Computed values

We ran DFT-r2SCAN on Si2CGe [Cmm2] (+1% strain applied along the [001] axis) and found that its longest C–neighbour distance in the first coordination sphere is 2.069 Å and its strain averaged over the two transverse directions is -0.249 %. When SrPdP6 [C2/m] is calculated with SOGGA, the formation energy is -0.4 eV per atom. We ran rev-vdW-DF2 on L12 AgCu3 [Pm-3m] and found that its formation energy is 0.1 eV per atom. When Y2AuZn3 [P4mm] is calculated with DFT-PBEsol (remark: without LO-TO splitting), the highest phonon wavenumber at q = 0 (without LO–TO splitting) is 170 cm-1. We ran DFT-PBEsol on SrRuCoO6 [P-31m] and found that its volume per atom is 13 A^3/atom. We ran HLE17 on TaSi5C6 [P-4m2] and found that its density of states N(E) averaged over approximately E_F ± 0.4 eV is 0.246 states/eV per atom. We ran SOGGA11 on CGeSi3 [C2/m] and found that its volume per atom is 16 A^3/atom. We ran GW (G₀W₀@r²SCAN) on K3AlF6 [Fm-3m] (+1% biaxial strain in the (001) plane) and found that its calculated band gap is 10.5 eV. When Ti3Co5Al2 [P4/mmm] (-1.2% biaxial strain parallel to (001)) is calculated with DFT-PBEsol (remark: doubtful), the net magnetization is 0.1 μB/atom. We ran optPBE-vdW on Li2InBS4 [I-4] and found that its formation energy is -1.0 eV per atom. When Na2SnH5F [I4mm] is calculated with DFT-PBEsol, the density of states N(E) averaged over approximately E_F ± 0.2 eV is 0.017 states/eV per atom. We ran DFT-r2SCAN on TiNi2Si3 [R3m] (on the lattice of VNi2Si3) and found that its density of states N(E) averaged over approximately E_F ± 0.2 eV is 0.259 states/eV per atom. We ran r²SCAN+rVV10 on BaSr2Co3O6 [C2] and found that its maximum site-projected spin moment is 2.447 Bohr magnetons. When Zr6C [P-31m] is calculated with DFT-r2SCAN, the density is 6.237 g/cc, the average nearest-neighbor distance ⟨d_NN⟩ is 2.280 Å, the lattice parameter a is 5.717 Å, the lattice constant c is 5.262 Å and the average first-shell bond length around the Zr site is 2.280 Å. When Cs3RhCl6 [R-3] is calculated with PET-MAD-S 1.6 (machine-learned potential), the compression modulus is 17 GPa. When Au2Cu3NiBi2 [Amm2] is calculated with HSE12+SOC, the calculated band gap is 0.0 eV. When Rb6Fe2O5 [Cm] is calculated with DFT-r2SCAN, the net magnetization is 0.0 μB/atom. We ran r²SCAN+rVV10 on bismuth selenide (Bi2Se3) [P31c] (remark: doubtful) and found that its directionally averaged hole effective mass (harmonic mean) is 0.539 m_e. In the lab, Bi2Se3 (R-3m) shows a hole mass of 0.12 m_e. When MgPb3SnTe5 [R-3m] (R3m chemical order, 14% hetero-pairs) is calculated with MACE-MPA-0 (machine-learned potential), the formation energy is -0.5 eV per atom. When ReFeRhGe [F-43m] is calculated with DFT-HSE06 (remark: doubtful: the cell is unstable against strain in DFT), the modulus of rigidity (Hill average) is 24.85 GPa, the isotropic Young's modulus in the Voigt–Reuss–Hill (VRH) scheme is 71.82 GPa, the C11 is 222.6 GPa, the C12 is 215.1 GPa, the C44 is 65.98 GPa and the polycrystalline Poisson's ratio ν (Hill average) is 0.445. We ran MACE-MPA-0 (machine-learned potential) on ZrRu2Si3 [I4/mmm] and found that its C44 is 20.62 GPa, its polycrystalline Poisson's ratio ν (Hill average) is 0.388, its polycrystalline P-wave velocity is 5.407 km s⁻¹, its transverse wave speed c_T in a polycrystalline solid is 2.315 km s⁻¹ and its Debye temperature from elastic constants is 307.3 K. We ran PET-OMat-S (machine-learned potential) on V3IrN [Pm-3m] and found that its polycrystalline P-wave velocity is 6.101 km s⁻¹, its transverse wave speed c_T in a polycrystalline solid is 2.868 km s⁻¹ and its Debye temperature from elastic constants is 419.8 K. We ran DFT-HSE06 on La2PtNi3 [R-3m] (at the lattice parameters of Ca2PtNi3) and found that its C33 is 227.3 GPa, its C44 is 44.18 GPa, its polycrystalline Poisson's ratio ν (Hill average) is 0.364, its polycrystalline P-wave velocity is 4.500 km s⁻¹, its transverse wave speed c_T in a polycrystalline solid is 2.078 km s⁻¹ and its Debye temperature from elastic constants is 276.0 K. We ran AM05 on Cs2BaPb2Te4 [C2/m] (remark: doubtful: it includes the strain energy of another functional's geometry) and found that its formation energy is -1.0 eV per atom. We ran PET-OMat-S (machine-learned potential) on Rb3TaSeTe3 [R3m] and found that its C44 is 6.70 GPa, its polycrystalline Poisson's ratio ν (Hill average) is 0.319, its polycrystalline P-wave velocity is 1.979 km s⁻¹, its transverse wave speed c_T in a polycrystalline solid is 1.020 km s⁻¹ and its Debye temperature from elastic constants is 96.39 K. We ran DD-r²SCANH on BeCd2Te3 [Cmc2_1] and found that its photon energy at which the absorption coefficient reaches 10 μm⁻¹ is 3.450 eV, its R at 589 nm is 22.53 %, its optical constant n at 589 nm is 2.807, its optical extinction coefficient at a wavelength of 589 nm is 0.000, its optical constant n at 193 nm is 2.104 and its optical extinction coefficient at a wavelength of 193 nm is 2.539. We ran DFT-PBEsol on anatase (titanium dioxide) (applied [001]–[100] shear of +2.25%) and found that its effective mass of electrons is 0.57 m_e. In experiments on unstrained TiO2 (anatase, I41/amd), the electron mass is 1 m_e (approximate). We ran AM05 on ordered PbSe0.25S0.25Te0.5 [I-4] and found that its calculated smallest direct gap is 0.711 eV. When pentaniobium trisilicide (Nb5Si3) [I4/mcm] (+1.5% strain applied along the [100] axis) is calculated with HISS, the density of states N(E) averaged over approximately E_F ± 0.4 eV is 0.314 states/eV per atom. We ran DD-RSH-CAM on CaCdOS [P6_3mc] and found that its calculated band gap is 3.5 eV. When Ba2SiOSe3 [P2_1/m] is calculated with DFT-HSE06 (remark: doubtful), the directionally averaged hole effective mass (harmonic mean) is 0.561 m_e. We ran DFT-r2SCAN on ZnAu2Ga [P6_3/mmc] (pressurized to 2.5 GPa) and found that its volume per atom is 17 A^3/atom.